Simulation summary

MACE-MPA-0 (machine-learned potential) gives the point defect Cd_Ga in NaCl-type GaTe (1/16 substitution) a substitution energy of -0.01 eV.